Computed values

According to PBEsol, MoCo4 (I4/m) has a magnetization M of 0.7 μB per atom.

According to HSE06, CoPd₂Cs₂S₄ (Fmmm) has a magnetization M of 0.1 μB per atom.

At the PBEsol level, Rh₅Cr (Cmmm) shows a magnetization M of 0.1 μB per atom.

At the r2SCAN level, NiPt₄ (I4/m) shows a magnetization M of 0.5 μB per atom.

At the LDA (VWN) level, Fe₃N₂ (I4/mmm) (+1.5% uniaxial strain along [100]) (remark: not the ground state) shows a magnetization M of 0.0 μB per atom.

At the HSE06 level, TbRu2B2 (I4/mmm) (on the lattice of TbFe2B2) shows a magnetization M of 1.4 μB per atom.

According to TPSS, Mn₈CN (Fm-3m) has a magnetization M of 2.3 μB per atom.

At the SOGGA level, MnPd2In (Fm-3m) (+1.5% biaxial strain in the (001) plane) shows a magnetization M of 1.0 μB per atom.

At the LDA level, AlIrCoTi (Pmmm) (on the lattice of TiCoNiAl) shows a magnetization M of 0.0 μB per atom.

At the PBEsol level, TiLiTe₂ (P-3m1) shows a magnetization M of 0.1 μB per atom.

At the HSE06+D3(BJ) level, VZrI₆ (P-31m) (remark: not the ground state) shows a magnetization M of 0.4 μB per atom.

According to r2SCAN, PtNi₃Co₂Fe₂ (Fmmm) has a magnetization M of 1.5 μB per atom.

At the PBEsol+SOC level, Ga₂NiRh₃ (P-3m1) shows a magnetization M of 0.2 μB per atom.

At the MS-B86bl level, VSrO₂ (R-3m) (on the lattice of CaVO2) shows a magnetization M of 0.7 μB per atom.

At the PBEsol level, AlFeCo₂ (Fm-3m) (-1% biaxial strain in the (001) plane) shows a magnetization M of 1.2 μB per atom. As measured, unstrained AlFeCo2 (Heusler, Fm-3m) has a saturation moment per atom of 1.3 μB.

According to LDA (VWN), CoPd5 (P-62m) (+2.25% biaxial strain in the (10-10) plane) has a magnetization M of 0.6 μB per atom.